Q: What does optB88-vdW give for Fe2Pt [Fd-3m]?
A: The electronic DOS in a window of about ±0.4 eV centered on the Fermi energy is 0.881 states/eV per atom, the degree of spin polarisation around EF is -4.91 % and the largest single-site spin moment (m_max) is 2.346 μ_B.

Task: estimate the r²SCAN+D3(BJ)-ATM result for ZrNbGa [P4/nmm].
Answer: electronic DOS in a window of about ±0.2 eV centered on the Fermi energy 0.791 states/eV per atom